[transition-state theory on ωB97M-V//PBE0-D3(BJ)] the gas-phase reaction V(NHtBu)4 → V(NH2)(NHtBu)3 + Me2C=CH2 (remark: not checked against measurements): log10 of the high-pressure-limit rate constant in s⁻¹ at 200 °C = -19.1, log10 of the high-pressure-limit rate constant in s⁻¹ at 300 °C = -13.4, log10 of the high-pressure-limit rate constant in s⁻¹ at 400 °C = -9.4
[B2GP-PLYP-D3(BJ)//ωB97X-D3(BJ)] dissociation of ZrF(OH) into Zr(OH) and F in the gas phase (remark: not checked against measurements; a ground state's spin is unsure; spin-contaminated): bond strength (BDE, 0 K) = 6.68 eV
[r2SCAN meta-GGA] CNb in Fm-3m, brittle cleavage parallel to the (110) crystallographic plane, cut between atomic planes 1.58 Å apart, with Nb and C outermost on both sides: surface broken bond density Db = 28.2 per nm², longitudinal elastic constant normal to the plane = 583 GPa
[harmonic transition-state theory on optB88-vdW//rev-vdW-DF2] splitting of surface-bound Ta(CH3O)(NH) into surface-bound Ta(NH) and CH3O on the nitrogen-terminated (10-11) face of the epsilon phase of TaN (remark: the same calculation in rev-vdW-DF2 missed its lab check on barriers): log10 of the rate constant of the forward reaction in s⁻¹ at 200 °C = 2.6, log10 of the rate constant of the forward reaction in s⁻¹ at 300 °C = 4.3, log10 of the rate constant of the forward reaction in s⁻¹ at 400 °C = 5.4, base-10 logarithm of the per-site reverse rate constant in s⁻¹ at 300 °C and unit coverages = 6.8
[r2SCAN meta-GGA] wurtzite AlN co-doped with Ca (16.7% of cation sites) and V (8.33% of cation sites), stress-free, one quasi-random Al36Ca8V4N48 cell: stiffened longitudinal acoustic velocity along c = 9.25 km s⁻¹
[HSE06 on r2SCAN+rVV10 geometries] 3-layer stack of InSe in AbbA BccB CbbC stacking, sites lettered from the bottom, anions in capitals (remark: not checked against measurements): VBM with respect to the top-side vacuum level (at 0.13 of the way from Γ to M) = -6.020 eV, layer-resolved VBM weight (layer 1, numbered bottom to top) = 27 %, layer-resolved VBM weight (layer 2, numbered bottom to top) = 48 %, layer-resolved VBM weight (layer 3, numbered bottom to top) = 24 %, CBM at Γ vs. vacuum (top surface) = -4.376 eV, layer 1 character of the conduction-band minimum (bottom layer = 1) = 29 %
[RPBE//rev-vdW-DF2] H* on Mo(321) with 10.8 pre-adsorbed H* per nm², 1.67 nm² cell (remark: the same calculation in rev-vdW-DF2 missed its lab check on clean surfaces): E_form (ref. H2(g)) = -0.25 eV
[r2SCAN+rVV10] bare Ru(0001), reaction OctPO3H2 → C8H18O3P* + H* (by C-H scission; OctPO3H2 = octylphosphonic acid), 1.57 nm² cell (remark: not checked against measurements): reaction energy from the separated reactants to the adsorbed products, with the surface annealed = -2.84 eV
[LC-ωPBE-D3(BJ)/SMD//B3LYP-D4 with no outer waters] reaction [Sb(HO2)(OH)5]⁻ + H2O2 ⇌ [Sb(HO2)2(OH)4]⁻ + H2O in aqueous solution, ligand, in any protonation state: peroxide (remark: not checked against measurements, and ωB97M-V/SMD's mean absolute error on binding constants is 8.1 log units): common logarithm of the reaction equilibrium constant at 25 °C = -1.3
[HSE06 hybrid DFT] monoclinic Ga2O3, Ga-vacancy-assisted migration of Ga-site Mg, path: the lowest for long-range travel along one line, charge -4 (remark: the pair may not be bound; not checked against measurements): diffusion barrier = 2.10 eV
[HSE06 on r2SCAN geometries] InGaZnO4 in the amorphous phase, Zn atom (bonded to 5 O; 2.47 Å from the defect) at an O vacancy (charge +2; the missing O was bonded to 1 In, 1 Ga and 2 Zn; nearest metals Zn at 1.9 Å, Ga at 2.4 Å, Zn at 2.5 Å, In at 2.6 Å and Ga at 3.4 Å) (remark: such values missed their lab check; a learned potential made the glass; includes a lasting rearrangement of the glass): C_Q(⁶⁷Zn) = 11.4 MHz
[r2SCAN meta-GGA] InP in F-43m, Sb_P at the (110) APB, after sliding sideways from the ideal structure, charge 0: Bader charge of Sb at the site nearest the fault plane = -0.21 e, distance between antimony and its closest atom, for Sb on the site nearest the fault plane = 2.505 Å, net atomic charge of Sb from Bader analysis, far from the fault = -0.59 e, shortest interatomic distance to Sb at a site far from the fault = 2.749 Å, relaxation volume Ω_rel in the bulk-like region distant from the fault = 15.8 Å3